At the DFT-r2SCAN level, Zr2LaNaO6 [No. 123] (at 8 GPa) (remark: doubtful) shows a hole mass (harmonic mean over directions) of 1.420 m_e.
At the DFT-PBEsol level, Co3Na2F8 [No. 166] shows a computed band gap of 0.0 eV.